First-principles data

With PET-OMat-S (machine-learned potential), we obtain for InGa2BAs4 (R3m, no. 160) a GH of 34.69 GPa, an isotropic Young's modulus in the Voigt–Reuss–Hill (VRH) scheme of 88.04 GPa, a stiffness matrix element C11 of 104.7 GPa, a stiffness matrix element C12 of 41.75 GPa, a stiffness matrix element C13 of 34.10 GPa and a stiffness matrix element C33 of 146.7 GPa.
Calculations on AgGaSeSO8 (C2/m, no. 12) (C2/m order with 100% unlike pairs) with SCAN+rVV10 (remark: doubtful) yield a mh* (harmonic average over directions) of 3.389 mₑ.
Calculations on hexagonal ZrO (P-62m) (at 20 GPa) with HSE12s yield a mean density of states in a window of roughly ±0.2 eV centred on EF of 0.015 states/eV per atom.
Calculations on Hf2Ni3CuAl2 (P3m1, no. 156) (at 3 GPa) with OFR2 yield a mean density of states in a window of roughly ±0.2 eV centred on EF of 0.399 states/eV per atom.